Simulation summary

Q: What does DFT-r2SCAN give for KCd(NO2)3 (R3)?
A: The elastic constant (C15) is 0.0 GPa.